Formula & Space group & Case & Method & Result \\
\hline
WMo2Tc & Fm-3m & spin-orbit: if heavy & Eliashberg theory (on r2SCAN's linear response, with PBEsol's spin-orbit correction) & ξ_clean (r²SCAN, incl. spin-orbit coupling correction, if any) 17 nm; r2SCAN pairing gap variation over the Fermi surface, with spin-orbit correction if any 33 %; λ⟨ω²⟩ (r2SCAN, with any SOC correction) 473 meV² \\
Fe3NiP10S2 & P-1 & - & DFT (PBEsol) & average volume per atom 14.1 Å³ per atom \\
Sn3Te2Se & Pnma & temperature: 900, bands: hse06, carriers: holes, doping: 19 & strained cells' levels (r2SCAN, without spin-orbit coupling) & hole deformation potential Ξh 2.6 eV \\
AgAlSnSe4 & I-4 & - & r2SCAN+rVV10 & volumetric mass density 5.06 g/cm^3; formation energy ΔEcp relative to the most competing phases 14 meV atom⁻¹; cohesion energy 3.61 eV atom⁻¹ \\
ZnMo3O7 & R3 & - & r2SCANh & theoretical Eg 1.75 eV \\
TiWRe2 & R-3m & (12-38)-oriented surface & DFT (PBEsol) & WF 4.24 eV \\
Li2MoSiN4 & I-4 & (1 0 1)-oriented surface & DFT (r2SCAN) & surface energy per unit area 1.48 J/m² \\
Y5Zr6NbN12 & P4/mmm & (1 1 2)-oriented surface & DFT (PBEsol) & WF 2.18 eV \\